Formula  Symmetry  Theory  ΔEf [eV/atom]  experiment
thorium monosilicide  #63  r2SCAN+rVV10  -0.71  ThSi (Pnma): formation enthalpy = -30.6 kcal/mol (298 K)
ScAl2Se4  #166  vdW-DF-cx  -1.05  -
GaAlTe2  P-6m2  optB86b-vdW  -0.34  -
Mg8InTe6Se3  #1  HSEsol  -1.02  -
AgCd26Se26At  #160  HSEsol  -0.70  -
AlTi2O5F  #87  r²SCAN  -3.35  -
WBSe2S  #160  HSE06+D3  -0.54  -
Sr19In2Sn19O40  C2  HSE06+D3  -2.01  -
Sr2LaAlO5  #14  HSE06  -3.14  -
Mn7Ge2Si  #139  r²SCAN  -0.22  -
Tm16BiTe26  #12  r2SCAN+rVV10  -1.50  -
Ba2Pd3  Cmce  r²SCAN  -0.63  -
FeIn2CrO6  #146  HSE06  -1.79  -
titanium(II) sulfide  #187  r²SCAN  -1.65  TiS (P63/mmc): formation enthalpy = -65 kcal/mol (298 K)
Sr3Al2N4  #52  r²SCAN  -1.21  -
K3Y2Sc4Ni4Bi5Se2  R3m  r2SCAN+rVV10  -0.92  -
MgIrGe  Pnma  r²SCAN  -0.53  -
OsIr  #187  r²SCAN  0.03  -
Ni2Zr25Br48  #160  r2SCAN+rVV10  -1.40  -
Ca11CdW2O12F12  #1  r2SCAN+rVV10  -3.51  -
ThZnAsN  #186  r²SCAN  -1.30  -
SrMgCdP2  P21/c  PBEsol  -0.81  -
TiGe3O8  #14  r²SCAN  -2.17  -
Zr2Ti19Al39  #47  r²SCAN  -0.46  -
ordered Mg0.25Cd0.75S  #31  r2SCAN+rVV10  -1.01  -
ordered Li2MgGe0.5Si1.5Te2S4  #1  r2SCANh  -0.96  -
SnMoO3  #148  r²SCAN  -1.71  -
FeRu2Al3  #65  r²SCAN  -0.60  -
Rh4Sb3Te5  #146  r²SCAN  -0.52  -
MoPt2  #71  r²SCAN  -0.39  -
CrTiN2  #141  r²SCAN  -1.37  -
manganotapiolite (manganese tantalate)  -  r2SCANh  -2.93  -